Computed values

Formula & Space group & Case & Functional & Remark & Density of states within about 0.4 eV of the Fermi energy [states/eV per atom] \\
\hline
cubic ordered Mg$_{0.25}$Cd$_{0.75}$O & Pm$\bar{3}$m & - & revTPSS & - & 0.028 \\
rhombohedral Co$_3$PdSi$_4$ (cobalt palladium silicide) & R3 & - & DFT-PBEsol & doubtful: the average over energy may be far from the value at the Fermi level itself, and can even change the other way & 0.351 \\
Sr2N & R-3m & B substituting for N, 25% B & PBE+D3 & - & 0.673 \\
monoclinic Hf$_2$Zr$_3$NbN$_6$ (hafnium zirconium niobium nitride) & P2/m & sulfur dopant on a nitrogen site (next to 1 Hf, 1 Nb and 4 Zr), substituted fraction x = 1/12 & DFT-PBE & - & 0.321 \\
hexagonal NbMoSe$_4$ (niobium molybdenum selenide) & P$\bar{6}$m2 & - & r2SCAN+rVV10 & - & 0.392 \\
S phase (Al$_2$CuMg) & - & neutral magnesium vacancy, cell size N$_{atoms}$ = 32 & DFT-PBEsol & - & 0.293 \\
orthorhombic MoReSn$_2$S$_8$ (molybdenum rhenium tin sulfide) & Pmm2 & neutral sulfur interstitial, cell size N$_{atoms}$ = 24 & r2SCAN+rVV10 & - & 0.306 \\
NiAl & R-3m & - & DFT-r2SCAN & - & 0.431 \\
monoclinic ordered Hf$_{0.25}$Zr$_{0.5}$Ti$_{0.25}$N & P2/m & - & optB86b-vdW & - & 0.375 \\
cubic trisilver arsenate & P$\bar{4}$3n & tin dopant on an arsenic site, substituted fraction x = 1/4 & rev-vdW-DF2 & doubtful & 0.232 \\
SrGa2 & P6/mmm & Ca substituting for Sr, 1 in 8 & DFT-PBEsol & - & 0.453 \\
trigonal MoTi$_3$Se$_4$Te$_4$ & P3m1 & bismuth dopant on a tellurium site (site 1 of 4), dopant: Bi, 6.25% & rev-vdW-DF2 & - & 0.560 \\